[DFT-PBEsol] cubic Sc2O3 [Ia-3], Sn migration by the interstitial mechanism, path: the lowest for long-range travel, charge +4 (remark: not checked against measurements): migration energy ΔEm = 2.29 eV
[DFT-PBEsol] rutile SnO2 [#136], vacancy-assisted diffusion of substitutional sulfur on oxygen sites, path: the lowest for long-range travel along one line, charge +2 (remark: not checked against measurements): migration energy ΔEm = 2.02 eV